Relaxed structures from a DFT study of an O vacancy near the interface of HfO2 on Ge(001)

They can include metastable forms and reference structures, such as a clean host or a free molecule. Learned potentials proposed many of the starting structures, and made any amorphous part.

A periodic cell (Ge88H4Hf37O85), relaxed in HSE06:
214
Lattice="11.3521 0 0 0 11.3521 0 -0.0988 -0.4446 27.7928" pbc="T T T"
Ge 5.875 7.943 0.536
Ge 11.092 8.808 0.461
Ge 0.724 2.075 0.592
Ge 3.319 4.948 0.594
Ge 8.152 5.522 0.577
Ge 8.812 0.012 0.665
Ge 2.501 0.136 0.673
Ge 5.136 3.186 0.677
Ge 9.838 7.028 1.69
Ge 7.128 9.798 1.71
Ge 4.2 1.332 1.949
Ge 1.495 4.007 1.915
Ge 4.205 6.842 1.936
Ge 1.312 9.866 2.032
Ge 10.174 1.4 2.075
Ge 6.948 4.066 2.071
Ge 11.32 5.562 3.122
Ge 5.692 11.195 3.198
Ge 2.799 8.362 3.28
Ge 8.508 8.414 3.259
Ge 8.542 2.727 3.359
Ge 2.835 2.683 3.475
Ge 5.647 5.575 3.476
Ge 0.007 11.232 3.558
Ge 7.105 1.237 4.691
Ge 9.944 4.219 4.715
Ge 1.371 6.924 4.663
Ge 4.258 9.817 4.682
Ge 4.248 4.116 4.84
Ge 7.102 7.042 4.769
Ge 9.883 9.772 4.797
Ge 1.442 1.31 4.909
Ge 5.716 2.68 6.15
Ge 2.794 5.561 6.149
Ge -0.009 8.345 6.135
Ge -0.015 2.784 6.196
Ge 8.53 5.62 6.167
Ge 5.664 8.44 6.167
Ge 2.893 11.215 6.212
Ge 8.485 11.222 6.173
Ge 7.106 4.147 7.547
Ge 4.215 6.994 7.547
Ge 1.412 9.778 7.549
Ge 4.314 1.304 7.619
Ge 9.9 1.324 7.567
Ge 1.419 4.186 7.62
Ge 9.944 7 7.626
Ge 7.091 9.838 7.612
Ge -0.012 -0.127 8.939
Ge 5.649 5.566 8.94
Ge 5.719 -0.102 9.046
Ge 2.871 2.755 8.995
Ge 8.522 2.771 8.993
Ge 0.008 5.594 9.039
Ge 2.806 8.383 8.994
Ge 8.538 8.454 9.031
Ge 1.41 1.302 10.316
Ge 7.07 6.994 10.34
Ge 7.144 1.351 10.434
Ge 4.26 4.199 10.449
Ge 9.961 4.158 10.426
Ge 4.248 9.803 10.361
Ge 1.381 7.03 10.483
Ge 9.967 9.875 10.49
Ge 2.826 -0.105 11.702
Ge 0.035 2.681 11.784
Ge 5.707 2.753 11.827
Ge 8.532 5.65 11.754
Ge 5.638 8.373 11.767
Ge 8.614 0.026 11.905
Ge 2.758 5.572 11.876
Ge 0.021 8.472 11.976
Ge 4.163 1.345 13.115
Ge 7.061 9.912 13.073
Ge 7.288 4.087 13.164
Ge 1.328 4.126 13.263
Ge 4.192 6.986 13.252
Ge 9.905 7 13.333
Ge 1.521 9.951 13.314
Ge 10.091 1.373 13.43
Ge 5.896 5.654 14.311
Ge 5.499 -0.17 14.422
Ge 10.838 5.097 14.514
Ge 8.205 8.36 14.535
Ge 2.688 2.587 14.61
Ge 9.139 3.302 14.631
Ge 3.186 8.752 14.642
O 6.788 7.222 14.719
Ge 0.396 0.168 14.875
O 4.377 10.023 15.24
H 6.293 0.51 15.553
O 1.617 1.397 15.551
O 3.813 3.201 15.741
H 11.291 5.377 15.934
O 5.831 5.255 16.035
O 2.549 8.514 16.236
O 8.746 3.038 16.344
O 2.971 5.767 16.272
O 8.047 8.821 16.251
O 11.004 10.81 16.258
O 8.449 5.947 16.703
Hf 6.592 7.132 16.868
O 11.272 7.954 17.069
O 4.97 8.107 17.176
O 4.273 0.605 17.367
Hf 4.014 4.484 17.352
Hf 1.798 6.936 17.416
O 8.011 0.563 17.499
O 5.79 3.066 17.495
Hf 7.502 4.194 17.495
Hf 4.028 9.83 17.563
O 2.074 10.633 17.586
Hf 2.346 1.256 17.896
O 2.287 3.309 17.881
O 0.235 5.669 17.902
Hf 6.149 1.156 17.994
Hf 0.24 9.762 17.992
Hf 8.107 9.883 18.11
Hf 9.806 6.775 18.214
O 6.09 10.323 18.176
O 5.833 5.669 18.369
Hf 9.681 1.602 18.524
O 7.623 7.748 18.532
O 0.442 1.288 18.608
O 9.859 10.909 18.661
O 2.815 5.648 18.79
O 1.858 8.343 18.892
O 8.02 2.758 19.009
O 10.446 3.529 18.965
O 8.287 5.285 18.999
O 9.882 8.664 19.042
Hf 0.976 4.225 19.138
O 3.98 9.882 19.587
O 5.733 0.961 19.902
O 2.802 1.089 19.865
O 4.2 3.715 19.89
Hf 6.773 6.46 19.96
O 0.538 10.283 20.03
O 10.181 6.191 20.124
O 7.801 10.206 20.116
Hf 9.118 4.132 20.485
O 10.024 1.381 20.593
O 5.99 8.187 20.574
Hf 5.753 10.245 20.63
O 1.186 2.918 20.723
Hf 2.4 9.096 20.736
Hf 9.725 10.017 20.739
Hf 0.869 0.9 20.838
Hf 3.402 5.43 20.771
Hf 4.402 2.073 20.933
O 1.294 5.418 20.866
O 3.331 7.363 21.294
O 7.808 5.437 21.373
O 5.345 5.792 21.458
O 10.478 4.447 21.936
Hf 10.881 6.648 21.95
O 9.424 8.393 21.891
O 0.805 8.3 22.004
O 4.141 9.543 22.04
O 1.922 10.828 22.041
O 8.18 3.052 22.101
O 5.354 0.291 22.282
O 10.751 10.995 22.27
Hf 5.111 7.737 22.434
O 8.177 0.084 22.465
O 3.163 1.746 22.487
O 5.338 3.097 22.53
Hf 0.979 3.968 22.492
O 3.04 4.401 22.484
Hf 9.454 1.533 22.619
Hf 6.759 4.477 22.82
O 6.681 9.162 22.84
O 0.261 1.967 22.951
Hf 3.565 -0.159 23.321
O 6.72 6.633 23.417
Hf 0.568 9.754 23.42
O 0.794 5.842 23.476
O 9.548 6.445 23.5
Hf 8.35 8.17 23.72
Hf 6.695 -0.258 23.843
Hf 3.769 3.214 23.933
O 2.43 9.685 24.219
O 4.577 7.506 24.38
O 10.291 9.008 24.436
O 1.722 3.656 24.512
O 9.52 1.019 24.654
O 9.818 3.453 24.666
O 7.474 4.438 24.732
O 4.929 4.694 24.69
O 4.891 10.466 24.713
O 6.892 1.562 24.763
O 2.874 1.366 24.866
Hf 0.9 1.738 24.931
O 7.991 9.906 24.947
O 0.349 -0.242 25.038
Hf 9.375 5.381 25.18
Hf 6.026 6.308 25.323
Hf 1.464 5.724 25.41
O 8.034 7.004 25.514
Hf 3.604 8.883 25.649
Hf 9.759 10.61 25.599
Hf 8.387 2.451 25.659
O 2.184 7.488 25.826
O 11.054 5.749 26.189
O 5.19 7.83 26.711
O 0.162 2.063 26.752
O 2.697 4.802 26.768
O 8.591 0.582 26.994
O 8.646 4.119 27.019
H 0.341 7.995 26.956
H 5.539 2.349 27.065
O 3.084 10.109 27.164
O 6.667 6.032 27.639
O 9.907 9.755 27.593

A periodic cell (Ge88H4Hf37O85, charge -1, net moment 1 μB), relaxed in HSE06:
214
Lattice="11.3521 0 0 0 11.3521 0 -0.0988 -0.4446 27.7928" pbc="T T T"
Ge 2.588 0.094 0.427
Ge 0.732 2.085 0.548
Ge 5.876 7.942 0.502
Ge 11.091 8.835 0.507
Ge 3.261 4.965 0.644
Ge 8.162 5.501 0.568
Ge 8.815 0.057 0.707
Ge 5.08 3.202 0.717
Ge 9.809 7.049 1.698
Ge 7.092 9.833 1.692
Ge 4.11 1.321 1.929
Ge 1.39 4.042 1.924
Ge 4.17 6.891 1.917
Ge 1.35 9.979 1.973
Ge 10.15 1.546 2.066
Ge 6.906 4.096 2.075
Ge 11.29 5.626 3.151
Ge 8.465 8.447 3.246
Ge 5.644 11.237 3.185
Ge 2.756 8.424 3.256
Ge 2.776 2.71 3.446
Ge 8.456 2.746 3.384
Ge 11.338 -0.048 3.492
Ge 5.613 5.628 3.46
Ge 7.032 1.268 4.712
Ge 9.894 4.251 4.704
Ge 1.337 6.996 4.669
Ge 4.224 9.851 4.671
Ge 4.198 4.152 4.807
Ge 7.068 7.079 4.767
Ge 9.864 9.834 4.75
Ge 1.403 1.344 4.898
Ge 2.757 5.605 6.13
Ge 11.307 8.414 6.126
Ge 8.451 -0.094 6.155
Ge 5.651 2.721 6.151
Ge 11.294 2.819 6.182
Ge 8.493 5.653 6.163
Ge 5.626 8.477 6.161
Ge 2.856 11.25 6.201
Ge 7.062 4.183 7.538
Ge 4.177 7.028 7.537
Ge 4.262 1.344 7.619
Ge 9.861 1.359 7.558
Ge 1.381 4.224 7.604
Ge 9.908 7.047 7.61
Ge 1.374 9.826 7.55
Ge 7.057 9.876 7.6
Ge 11.302 -0.084 8.94
Ge 5.608 5.601 8.934
Ge 5.681 -0.064 9.035
Ge 2.822 2.792 8.993
Ge 8.481 2.804 8.984
Ge -0.029 5.633 9.024
Ge 2.767 8.417 8.986
Ge 8.502 8.491 9.022
Ge 1.369 1.339 10.32
Ge 7.035 7.028 10.329
Ge 7.107 1.382 10.428
Ge 4.22 4.229 10.442
Ge 9.927 4.191 10.415
Ge 4.209 9.837 10.353
Ge 1.345 7.061 10.476
Ge 9.932 9.908 10.483
Ge 2.783 -0.076 11.702
Ge 8.496 5.682 11.742
Ge -0.002 2.714 11.789
Ge 5.668 2.781 11.819
Ge 5.605 8.405 11.756
Ge 8.581 0.058 11.898
Ge 2.721 5.598 11.87
Ge -0.014 8.502 11.97
Ge 4.127 1.37 13.112
Ge 7.032 9.939 13.065
Ge 7.252 4.116 13.15
Ge 4.163 7.012 13.236
Ge 1.296 4.155 13.27
Ge 9.871 7.028 13.322
Ge 1.479 9.978 13.323
Ge 10.058 1.395 13.432
Ge 5.864 5.681 14.302
Ge 5.47 -0.148 14.413
Ge 10.801 5.128 14.51
Ge 8.177 8.388 14.528
Ge 2.653 2.604 14.614
Ge 9.104 3.33 14.612
Ge 3.157 8.77 14.629
O 6.762 7.246 14.712
Ge 0.351 0.185 14.902
O 4.362 10.03 15.232
H 6.267 0.531 15.546
O 1.586 1.412 15.562
O 3.793 3.203 15.743
H 11.247 5.409 15.931
O 5.802 5.277 16.025
O 2.545 8.519 16.233
O 8.025 8.84 16.247
O 8.713 3.057 16.322
O 2.95 5.767 16.271
O 10.967 10.841 16.3
O 8.433 5.961 16.693
Hf 6.586 7.144 16.858
O 11.268 7.973 17.077
O 4.952 8.097 17.187
O 4.259 0.602 17.344
Hf 4.007 4.489 17.345
Hf 1.789 6.947 17.417
O 8.018 0.566 17.51
O 5.793 3.067 17.479
Hf 7.5 4.207 17.496
Hf 4.013 9.829 17.542
O 2.059 10.63 17.588
Hf 2.336 1.255 17.897
O 2.28 3.31 17.886
O 0.234 5.678 17.902
Hf 6.138 1.149 17.957
Hf 0.219 9.774 18.034
Hf 8.118 9.886 18.129
Hf 9.803 6.799 18.218
O 6.08 10.319 18.167
O 5.849 5.662 18.363
O 7.622 7.755 18.521
O 0.442 1.271 18.622
Hf 9.686 1.607 18.554
O 9.843 10.932 18.735
O 2.818 5.657 18.786
O 1.828 8.341 18.909
O 8.035 2.781 19.014
O 10.463 3.529 18.961
O 8.313 5.3 18.988
O 9.852 8.692 19.03
Hf 0.982 4.239 19.144
O 3.956 9.878 19.565
O 5.72 0.974 19.864
O 2.813 1.089 19.859
O 4.211 3.721 19.865
Hf 6.788 6.464 19.945
O 10.205 6.212 20.124
O 7.765 10.217 20.119
O 0.531 10.284 20.065
Hf 9.133 4.138 20.478
O 5.991 8.187 20.544
O 10.049 1.404 20.633
Hf 5.728 10.246 20.582
O 1.205 2.916 20.721
Hf 2.401 9.088 20.746
Hf 3.42 5.431 20.764
Hf 9.674 10.119 20.822
Hf 0.888 0.894 20.859
Hf 4.409 2.082 20.918
O 1.312 5.427 20.867
O 3.359 7.361 21.28
O 7.834 5.455 21.356
O 5.37 5.784 21.445
O 10.504 4.421 21.919
Hf 10.92 6.652 21.947
O 9.474 8.433 21.904
O 0.856 8.288 22.045
O 4.166 9.538 22.026
O 1.962 10.815 22.045
O 8.178 3.063 22.074
O 5.403 0.285 22.244
O 10.813 -0.322 22.312
O 8.291 0.066 22.424
Hf 5.149 7.734 22.417
O 3.185 1.726 22.477
O 5.358 3.096 22.511
Hf 1.013 3.963 22.494
O 3.068 4.38 22.459
Hf 9.502 1.612 22.689
Hf 6.776 4.483 22.788
O 6.729 9.15 22.817
O 0.295 1.98 22.991
Hf 3.617 -0.169 23.313
O 6.755 6.641 23.393
Hf 0.603 9.758 23.445
O 0.812 5.815 23.466
O 9.573 6.426 23.474
Hf 8.385 8.151 23.717
Hf 6.754 -0.283 23.79
Hf 3.802 3.203 23.93
O 4.592 7.442 24.333
O 2.463 9.733 24.259
O 9.695 3.385 24.55
O 1.768 3.643 24.508
O 10.333 8.993 24.454
O 9.52 0.965 24.673
O 6.911 1.548 24.719
O 7.42 4.492 24.719
O 4.903 4.679 24.707
O 4.963 10.436 24.663
O 2.962 1.357 24.877
O 8.021 9.886 24.932
Hf 0.985 1.709 24.957
O 0.373 -0.247 25.076
Hf 9.364 5.338 25.147
Hf 6.074 6.259 25.307
Hf 1.475 5.703 25.415
O 8.085 6.981 25.498
Hf 3.667 8.809 25.607
Hf 9.781 10.573 25.629
Hf 8.381 2.371 25.69
O 2.188 7.478 25.771
O 11.045 5.688 26.148
O 5.258 7.763 26.64
O 0.17 2.142 26.702
O 2.661 4.814 26.805
O 8.579 0.583 26.993
O 8.639 4.096 26.986
H 0.268 7.979 26.976
H 5.485 2.408 27.09
O 3.441 9.828 27.302
O 6.688 6.019 27.629
O 9.896 9.779 27.627

A periodic cell (Ge88H4Hf37O85, charge -2), relaxed in HSE06:
214
Lattice="11.3521 0 0 0 11.3521 0 -0.0988 -0.4446 27.7928" pbc="T T T"
Ge 2.482 0.183 0.095
Ge 10.919 3.503 0.411
Ge 5.821 7.976 0.531
Ge 11.046 8.915 0.515
Ge 8.111 5.512 0.582
Ge 8.765 0.163 0.746
Ge 3.214 4.985 0.715
Ge 5.046 3.211 0.774
Ge 9.809 7.052 1.687
Ge 7.068 9.87 1.702
Ge 4.005 1.252 1.837
Ge 1.406 10.092 1.881
Ge 10.217 1.641 2.037
Ge 1.375 4.028 2.018
Ge 4.144 6.906 1.961
Ge 6.901 4.089 2.107
Ge 11.308 5.662 3.198
Ge 2.717 8.473 3.233
Ge 8.45 8.458 3.231
Ge 5.6 11.274 3.163
Ge 11.336 -0.036 3.437
Ge 2.788 2.661 3.438
Ge 8.491 2.746 3.394
Ge 5.606 5.634 3.479
Ge 7.028 1.279 4.69
Ge 9.879 4.287 4.721
Ge 1.34 7.043 4.683
Ge 4.206 9.873 4.661
Ge 9.867 9.851 4.721
Ge 4.187 4.136 4.8
Ge 7.059 7.098 4.77
Ge 1.376 1.343 4.893
Ge 8.447 -0.087 6.132
Ge 5.661 2.727 6.146
Ge 2.751 5.606 6.115
Ge 11.3 8.439 6.129
Ge 2.839 -0.092 6.198
Ge 11.285 2.834 6.178
Ge 8.479 5.674 6.178
Ge 5.611 8.494 6.153
Ge 9.859 1.36 7.545
Ge 7.064 4.183 7.544
Ge 4.181 7.02 7.524
Ge 4.267 1.343 7.608
Ge 1.381 4.227 7.599
Ge 9.917 7.055 7.612
Ge 1.377 9.831 7.556
Ge 7.063 9.88 7.589
Ge 11.303 -0.08 8.933
Ge 5.611 5.599 8.931
Ge 5.684 -0.068 9.029
Ge 2.829 2.791 8.98
Ge 8.491 2.801 8.983
Ge -0.026 5.628 9.03
Ge 2.769 8.403 8.975
Ge 8.512 8.498 9.014
Ge 1.378 1.334 10.311
Ge 7.055 7.024 10.311
Ge 4.217 9.816 10.341
Ge 7.117 1.376 10.421
Ge 4.224 4.223 10.434
Ge 9.941 4.173 10.426
Ge 1.359 7.052 10.478
Ge 9.95 9.904 10.48
Ge 2.782 -0.101 11.685
Ge 8.502 5.673 11.732
Ge 5.627 8.394 11.739
Ge 0.024 2.696 11.805
Ge 5.667 2.769 11.806
Ge 8.601 0.051 11.889
Ge 2.737 5.588 11.873
Ge 0.003 8.493 11.973
Ge 7.051 9.933 13.044
Ge 4.133 1.335 13.084
Ge 7.245 4.11 13.13
Ge 4.197 6.999 13.222
Ge 1.323 4.145 13.286
Ge 9.886 7.012 13.313
Ge 1.492 9.972 13.339
Ge 10.072 1.369 13.446
Ge 5.878 5.666 14.324
Ge 5.514 -0.138 14.398
Ge 10.806 5.105 14.503
Ge 8.188 8.374 14.499
Ge 2.678 2.563 14.601
Ge 9.097 3.319 14.571
Ge 3.213 8.772 14.602
O 6.792 7.218 14.718
Ge 0.365 0.16 14.947
O 4.441 10.009 15.228
H 6.297 0.603 15.494
O 1.601 1.396 15.567
O 3.887 3.079 15.703
H 11.246 5.356 15.933
O 5.869 5.266 16.051
O 3.078 5.611 16.172
O 2.707 8.415 16.212
O 8.044 8.808 16.214
O 8.687 3.062 16.264
O 11.053 10.773 16.375
O 8.52 5.944 16.704
Hf 6.697 7.13 16.878
O 0.208 7.78 16.922
Hf 4.134 4.355 17.296
O 5.025 7.988 17.308
O 4.364 0.669 17.431
O 5.898 3.028 17.449
Hf 1.998 6.79 17.36
O 2.241 10.599 17.415
O 8.247 0.535 17.539
Hf 7.603 4.206 17.538
Hf 4.2 9.787 17.517
O 2.368 3.217 17.848
O 6.202 10.362 17.755
Hf 2.457 1.18 17.89
O 0.383 5.584 17.934
Hf 0.524 9.556 17.917
Hf 6.286 1.122 17.999
Hf 9.978 6.786 18.121
Hf 8.252 9.886 18.095
O 6.063 5.594 18.403
O 9.964 8.83 18.386
O 7.732 7.742 18.549
O 0.477 1.209 18.642
Hf 9.747 1.536 18.662
O 3.026 5.551 18.718
O 2.028 8.235 18.831
O 10.502 3.492 18.917
O 8.027 2.705 19.012
O 8.556 5.253 19.034
Hf 1.046 4.086 19.121
O 9.741 11.027 19.389
O 4.078 9.841 19.575
O 5.775 0.844 19.892
O 2.853 1.025 19.87
O 4.301 3.606 19.859
O 0.903 10.214 19.861
Hf 6.954 6.473 19.957
O 7.56 10.04 20.016
O 10.393 6.721 20.059
Hf 9.162 3.932 20.512
O 5.981 8.102 20.597
Hf 0.861 0.774 20.726
Hf 3.507 5.343 20.712
Hf 2.437 9.05 20.718
O 10.012 1.83 20.781
O 1.217 2.794 20.767
O 1.43 5.298 20.762
Hf 5.692 10.185 20.775
Hf 4.445 1.991 20.937
Hf 9.182 10.26 21.183
O 3.366 7.268 21.282
O 7.956 5.419 21.36
O 5.446 5.723 21.436
O 10.565 4.534 21.798
Hf 10.876 6.711 21.96
O 9.355 8.441 22
O 0.834 8.348 22.096
O 4.082 9.474 22.099
O 1.922 10.832 22.075
O 10.775 -0.198 22.202
O 8.153 3.062 22.167
O 8.151 0.149 22.321
O 5.359 0.263 22.323
O 3.13 4.337 22.445
Hf 5.102 7.659 22.415
O 3.21 1.71 22.51
O 5.392 3.089 22.495
Hf 1.089 3.967 22.473
Hf 6.764 4.514 22.723
Hf 9.55 1.748 22.845
O 6.695 9.22 22.77
O 0.218 2.156 23.239
Hf 3.558 -0.155 23.375
O 0.837 5.805 23.415
O 6.723 6.646 23.421
Hf 0.539 9.855 23.434
O 9.544 6.404 23.522
Hf 8.301 8.093 23.793
Hf 6.714 -0.24 23.912
Hf 3.882 3.152 23.959
O 4.562 7.423 24.347
O 10.245 9.087 24.449
O 2.311 9.876 24.407
O 1.875 3.671 24.532
O 8.807 0.809 24.569
O 9.471 3.197 24.572
O 7.302 4.429 24.674
O 4.924 10.374 24.677
O 6.369 1.612 24.817
O 4.803 4.689 24.833
O 3.042 1.356 24.921
O 0.059 -0.008 24.976
O 7.861 9.763 25.016
Hf 1.079 1.785 25.117
Hf 9.279 5.25 25.151
Hf 1.469 5.678 25.399
Hf 5.99 6.234 25.36
O 8.048 6.881 25.54
Hf 3.617 8.801 25.617
Hf 9.604 10.617 25.643
Hf 7.948 2.401 25.662
O 2.126 7.481 25.706
O 10.996 5.54 26.07
O 5.189 7.742 26.655
O 0.263 2.302 26.778
O 8.401 4.122 26.903
O 2.547 4.899 26.909
H 0.126 8.03 26.944
O 8.421 0.661 27.006
H 5.483 2.483 27.134
O 3.449 9.76 27.328
O 9.814 9.86 27.617
O 6.626 6.044 27.668

A periodic cell (Ge88H4Hf37O85, charge -2), relaxed in HSE06:
214
Lattice="11.3521 0 0 0 11.3521 0 -0.0988 -0.4446 27.7928" pbc="T T T"
Ge 2.635 0.021 0.023
Ge 5.81 7.987 0.498
Ge 11.043 8.926 0.531
Ge 0.753 2.12 0.638
Ge 8.102 5.512 0.589
Ge 8.738 0.14 0.742
Ge 3.204 5.012 0.676
Ge 4.997 3.224 0.771
Ge 9.748 7.107 1.693
Ge 7.02 9.887 1.696
Ge 3.913 1.295 1.834
Ge 4.105 6.953 1.925
Ge 1.369 10.166 1.872
Ge 1.293 4.137 1.954
Ge 10.079 1.666 2.068
Ge 6.834 4.13 2.107
Ge 5.537 -0.041 3.14
Ge 11.228 5.716 3.179
Ge 2.675 8.521 3.207
Ge 8.402 8.5 3.242
Ge 11.281 0.019 3.444
Ge 2.72 2.765 3.417
Ge 8.385 2.795 3.418
Ge 5.554 5.69 3.467
Ge 4.172 9.895 4.65
Ge 6.953 1.297 4.7
Ge 9.842 4.304 4.712
Ge 1.298 7.079 4.66
Ge 9.829 9.888 4.726
Ge 4.147 4.188 4.797
Ge 7.021 7.126 4.772
Ge 1.349 1.394 4.874
Ge 8.398 -0.058 6.132
Ge 5.604 2.763 6.149
Ge 2.706 5.65 6.109
Ge 11.264 8.47 6.122
Ge 2.807 -0.057 6.178
Ge 11.248 2.86 6.175
Ge 8.447 5.698 6.171
Ge 5.574 8.523 6.152
Ge 9.817 1.389 7.541
Ge 7.026 4.212 7.539
Ge 4.138 7.055 7.522
Ge 1.341 9.868 7.544
Ge 4.219 1.374 7.609
Ge 1.341 4.261 7.594
Ge 9.88 7.083 7.606
Ge 7.021 9.909 7.591
Ge 11.264 -0.051 8.928
Ge 5.571 5.629 8.926
Ge 5.643 -0.036 9.028
Ge 2.784 2.822 8.981
Ge 8.451 2.829 8.981
Ge 11.287 5.658 9.028
Ge 2.731 8.439 8.971
Ge 8.475 8.524 9.011
Ge 1.339 1.361 10.311
Ge 7.021 7.048 10.308
Ge 4.183 9.843 10.341
Ge 7.083 1.4 10.423
Ge 4.19 4.247 10.431
Ge 9.905 4.198 10.425
Ge 1.327 7.078 10.476
Ge 9.918 9.927 10.477
Ge 2.746 -0.077 11.683
Ge 8.464 5.694 11.734
Ge 5.598 8.419 11.738
Ge -0.01 2.721 11.808
Ge 5.634 2.794 11.807
Ge 8.57 0.071 11.89
Ge 2.707 5.613 11.871
Ge -0.029 8.515 11.973
Ge 4.103 1.354 13.081
Ge 7.211 4.131 13.138
Ge 7.024 9.951 13.052
Ge 4.173 7.021 13.22
Ge 1.296 4.167 13.288
Ge 9.854 7.032 13.309
Ge 1.465 9.99 13.34
Ge 10.043 1.387 13.448
Ge 5.846 5.686 14.337
Ge 5.486 -0.117 14.4
Ge 10.775 5.125 14.502
Ge 8.161 8.388 14.508
Ge 2.652 2.579 14.603
Ge 9.068 3.336 14.574
Ge 3.194 8.792 14.601
O 6.772 7.227 14.737
Ge 0.338 0.172 14.95
O 4.424 10.024 15.234
H 6.27 0.63 15.492
O 1.577 1.407 15.567
O 3.867 3.065 15.713
H 11.217 5.38 15.929
O 5.839 5.279 16.063
O 3.058 5.6 16.166
O 2.701 8.414 16.208
O 8.039 8.804 16.227
O 8.67 3.067 16.266
O 11.04 10.78 16.381
O 8.508 5.936 16.724
Hf 6.69 7.127 16.9
O 0.203 7.788 16.927
Hf 4.125 4.35 17.298
O 5.016 7.987 17.322
O 4.36 0.67 17.439
O 5.898 3.026 17.444
Hf 1.992 6.792 17.352
O 2.237 10.6 17.41
O 8.248 0.531 17.545
Hf 4.195 9.786 17.528
Hf 7.601 4.202 17.561
O 2.346 3.222 17.847
O 6.201 10.359 17.756
Hf 2.447 1.185 17.874
O 0.373 5.589 17.931
Hf 0.522 9.562 17.923
Hf 6.286 1.119 17.997
Hf 9.971 6.792 18.129
Hf 8.249 9.883 18.106
O 6.067 5.589 18.423
O 9.961 8.834 18.388
O 0.473 1.198 18.645
O 7.735 7.733 18.567
Hf 9.748 1.528 18.671
O 3.03 5.563 18.706
O 2.038 8.24 18.825
O 10.488 3.485 18.924
O 8.017 2.695 19.025
Hf 1.027 4.09 19.117
O 8.557 5.248 19.066
O 9.743 11.022 19.398
O 4.09 9.84 19.587
O 4.303 3.605 19.818
O 5.782 0.832 19.892
O 2.85 1.019 19.855
O 0.909 10.209 19.868
Hf 6.963 6.452 19.984
O 7.569 10.035 20.031
O 10.397 6.741 20.062
Hf 9.142 3.909 20.54
O 5.998 8.089 20.613
Hf 0.877 0.769 20.732
O 1.221 2.794 20.749
Hf 3.519 5.348 20.69
Hf 2.45 9.042 20.717
O 10.007 1.823 20.788
O 1.436 5.305 20.75
Hf 5.707 10.172 20.794
Hf 4.446 1.989 20.897
Hf 9.199 10.25 21.193
O 3.381 7.263 21.279
O 7.928 5.372 21.398
O 5.444 5.71 21.467
O 10.571 4.539 21.782
Hf 10.893 6.713 21.957
O 9.374 8.429 22.009
O 0.857 8.339 22.096
O 4.101 9.456 22.112
O 1.946 10.819 22.077
O 10.798 -0.217 22.201
O 8.168 3.048 22.229
O 8.179 0.135 22.348
O 5.39 0.243 22.34
O 5.414 3.042 22.447
Hf 1.094 3.969 22.45
O 3.136 4.3 22.392
Hf 5.121 7.639 22.429
O 3.23 1.686 22.485
Hf 6.744 4.482 22.798
O 6.717 9.204 22.791
Hf 9.576 1.734 22.852
O 0.253 2.137 23.189
Hf 3.588 -0.175 23.371
O 0.866 5.804 23.404
O 6.77 6.644 23.439
Hf 0.576 9.843 23.442
O 9.586 6.397 23.539
Hf 8.336 8.087 23.806
Hf 6.74 -0.239 23.932
Hf 3.895 3.135 23.898
O 4.57 7.383 24.35
O 2.353 9.862 24.418
O 1.899 3.67 24.498
O 10.282 9.076 24.457
O 8.892 0.812 24.589
O 9.573 3.201 24.594
O 4.955 4.676 24.599
O 4.95 10.374 24.699
O 6.464 1.612 24.845
O 7.394 4.413 24.757
O 3.065 1.356 24.894
O 0.109 -0.024 24.965
O 7.902 9.767 25.023
Hf 1.106 1.784 25.062
Hf 9.358 5.246 25.179
Hf 1.509 5.691 25.379
Hf 6.068 6.213 25.36
O 8.101 6.873 25.56
Hf 3.675 8.768 25.611
Hf 9.649 10.608 25.648
Hf 8.053 2.402 25.696
O 2.148 7.49 25.711
O 11.067 5.581 26.095
O 5.292 7.735 26.593
O 0.299 2.253 26.76
O 2.703 4.891 26.808
O 8.445 0.65 27.011
O 8.562 4.079 27.003
H 0.129 8.026 26.967
H 5.434 2.523 27.127
O 3.637 9.531 27.448
O 6.614 6.007 27.647
O 9.813 9.862 27.628
